Computed values

| crystal | functional | remark | result |
|---|---|---|---|
| Ge/Zn0.5Cd0.25Mg0.25S0.6875Se0.3125 heterojunction, pseudomorphic on Ge(110) | HSE06 + SOC | - | hole barrier from the first layer into the second 2.064 eV; computed first layer's gap 0.716 eV; computed second layer's gap 2.770 eV |
| In0.0625Al0.9375N/Al0.1875Ga0.8125N on AlN(0001) | HSE06 + SOC | this method failed a lab check: barrier for holes | hole barrier from the first layer into the second -0.549 eV |
| PbZr0.75Sn0.25O3/PbZrO3 heterojunction, pseudomorphic on PbZr0.75Sn0.25O3(001) | a dielectric-dependent hybrid + SOC | - | hole barrier from the first layer into the second -0.091 eV; computed first layer's gap 3.600 eV; computed second layer's gap 3.611 eV |
| In0.125Al0.875N/GaN heterojunction, pseudomorphic on Al0.25Ga0.75N(10−10) | HSE06 + SOC | this method failed a lab check: barrier for holes | hole barrier from the first layer into the second -0.480 eV |
| PbSnO3/CaSnO3 on PrScO3(001) | a dielectric-dependent hybrid + SOC | - | hole barrier from the first layer into the second 1.327 eV; computed first layer's gap 3.028 eV; computed second layer's gap 4.611 eV |
| β-Al0.75In0.25GaO3/β-Al0.5Ga1.5O3 on β-Ga2O3(−201) | a dielectric-dependent hybrid + SOC | this method failed a lab check: barrier for holes | hole barrier from the first layer into the second 0.075 eV |
| β-AlGaO3/β-Al1.25Ga0.75O3 on β-Al1.25Ga0.75O3(001) | a dielectric-dependent hybrid + SOC | this method failed a lab check: barrier for holes | hole barrier from the first layer into the second 0.071 eV |
| β-Al0.75Ga1.25O3/β-Al1.5In0.5O3 heterojunction, pseudomorphic on β-Al1.5In0.5O3(010) | a dielectric-dependent hybrid + SOC | this method failed a lab check: barrier for holes | hole barrier from the first layer into the second 0.294 eV |
| In0.1875Al0.6875Ga0.125N/GaN heterojunction, pseudomorphic on Mg0.3125Zn0.6875O(10−10) | HSE06 + SOC | this method failed a lab check: barrier for holes | hole barrier from the first layer into the second -0.336 eV |
| β-Al0.25In0.25Ga1.5O3/β-Al0.25Ga1.75O3 heterojunction, pseudomorphic on β-Al0.25Ga1.75O3(010) | a dielectric-dependent hybrid + SOC | this method failed a lab check: barrier for holes | hole barrier from the first layer into the second 0.017 eV |
| β-Al0.75Ga1.25O3/β-Ga2O3 heterojunction, pseudomorphic on β-Ga2O3(001) | a dielectric-dependent hybrid + SOC | this method failed a lab check: barrier for holes | hole barrier from the first layer into the second -0.040 eV |
| NaNbO3/SrTiO3 on SrTiO3(001) | a dielectric-dependent hybrid + SOC | - | hole barrier from the first layer into the second -0.346 eV; computed first layer's gap 3.481 eV; computed second layer's gap 3.447 eV |
| KTa0.75Nb0.25O3/K0.5Ag0.5NbO3 heterojunction, pseudomorphic on LaGa0.75Lu0.25O3(001) | a dielectric-dependent hybrid + SOC | - | hole barrier from the first layer into the second -0.426 eV; computed first layer's gap 3.483 eV; computed second layer's gap 2.712 eV |
| MgS0.8125Se0.1875/GaAs heterojunction, pseudomorphic on GaAs(110) | HSE06 + SOC | - | hole barrier from the first layer into the second -2.347 eV; computed first layer's gap 4.115 eV; computed second layer's gap 1.304 eV |
| ZnS0.0625Se0.9375/GaAs0.75Sb0.25 heterojunction, pseudomorphic on GaAs(110) | HSE06 + SOC | - | hole barrier from the first layer into the second -1.359 eV; computed first layer's gap 2.326 eV; computed second layer's gap 0.959 eV |
| Al0.75Ga0.25N/Al0.4375Ga0.5625N heterojunction, pseudomorphic on Al0.4375Ga0.5625N(0001) | HSE06 + SOC | this method failed a lab check: barrier for holes | hole barrier from the first layer into the second -0.168 eV |